First-principles data

formula	symmetry	system	functional	remark	result
TiTaWMo	F-43m	-	r²SCAN	-	mean density of states in a window of roughly ±0.4 eV centred on EF 1.162 states/eV per atom
Ti5Al2N3	R-3m	-	HSE	-	mean density of states in a window of roughly ±0.4 eV centred on EF 0.354 states/eV per atom
Mn28Co	I-43m	-	GGA-PBEsol	-	mean density of states in a window of roughly ±0.4 eV centred on EF 1.292 states/eV per atom; spin polarisation near the Fermi level 3.47 %; highest spin moment of any atom 1.629 μB
Y2NiGe3	P6/mmm	iron substituting for nickel, 1/4 substitution	HSE	-	mean density of states in a window of roughly ±0.4 eV centred on EF 0.299 states/eV per atom; spin polarisation near the Fermi level -3.55 %; highest spin moment of any atom 2.550 μB
AuAg4CuSn4	Pm	lead substituting for tin (next to 4 Ag, 1 Au, 2 Cu and 3 Sn), doped with 12.5% lead	GGA-PBEsol	-	mean density of states in a window of roughly ±0.4 eV centred on EF 0.330 states/eV per atom
Ru5Si3	Pbam	Co substituting for Ru (next to 7 Ru and 6 Si), 1 in 20	r²SCAN	-	mean density of states in a window of roughly ±0.4 eV centred on EF 0.690 states/eV per atom
AgCu2I4	P-42m	neutral interstitial iodine, 28-atom supercell	HSE	-	mean density of states in a window of roughly ±0.4 eV centred on EF 0.597 states/eV per atom
fluorite-type NiSi2	-	magnesium substituting for nickel, 1/16 substitution	GGA-PBEsol	doubtful	mean density of states in a window of roughly ±0.4 eV centred on EF 0.325 states/eV per atom
La4Al3FeC4N4	I-42m	-	r²SCAN	-	mean density of states in a window of roughly ±0.4 eV centred on EF 0.196 states/eV per atom; spin polarisation near the Fermi level -60.94 %; highest spin moment of any atom 2.256 μB
Pt6CuSb	Fm-3m	Bi substituting for Sb, 1 in 4	GAM	-	mean density of states in a window of roughly ±0.4 eV centred on EF 0.749 states/eV per atom
MoVSn2S8	P3m1	tellurium substituting for sulfur (site 2 of 8), 1/32 substitution	mBEEF	-	mean density of states in a window of roughly ±0.4 eV centred on EF 0.212 states/eV per atom; total spin moment per cell 4.734 μB; highest spin moment of any atom 1.463 μB
Ti3Sn	Pm-3m	beryllium substituting for tin, 1/8 substitution	TM	-	mean density of states in a window of roughly ±0.4 eV centred on EF 1.408 states/eV per atom
ordered Hf0.8Zr0.2S1.6Te0.4	P3m1	neutral zirconium antisite on the hafnium site (site 4 of 4), 45-atom supercell	r²SCAN	doubtful	mean density of states in a window of roughly ±0.4 eV centred on EF 0.210 states/eV per atom
LaY2Ga6	P-31m	-	HSE	-	mean density of states in a window of roughly ±0.4 eV centred on EF 0.349 states/eV per atom
ordered W0.625Mo0.375	Pmm2	neutral tungsten vacancy (site 1 of 5), 32-atom supercell	r²SCAN	-	mean density of states in a window of roughly ±0.4 eV centred on EF 0.502 states/eV per atom
YPd2Au8	C2/m	-	HSE	-	mean density of states in a window of roughly ±0.4 eV centred on EF 0.302 states/eV per atom